Formula & Symmetry & Theory & Result \\
\hline
alpha-lithium ferrite & - & HSE06 & largest unsigned sphere-projected magnetic moment among iron sites 3.97 μ_B; largest unsigned sphere-projected magnetic moment among oxygen sites 0.10 μ_B \\
PbYb2 & #194 & r2SCAN & EFG tensor eigenvalue Vzz for Pb 4.25 ×10²¹ V/m²; EFG asymmetry parameter η at the Pb site 0.00 \\
PRbSn & #186 & HSE06 & calculated direct band gap 1.30 eV; calculated Eg (with SOC) 1.29 eV; calculated smallest same-k valence-to-conduction gap with SOC 1.29 eV \\
Au3Zn7 & #12 & r2SCAN & mean Bader effective charge QB of Au -0.83 e; mean Bader effective charge QB of Zn 0.35 e \\